Calculated properties

* pyridine adsorbed on α-quartz SiO2(0001) with 9.7 F per nm², coverage 0.70 per nm², intact: r²SCAN+rVV10 shortest bond from adsorbate N to surface Si 2.05 Å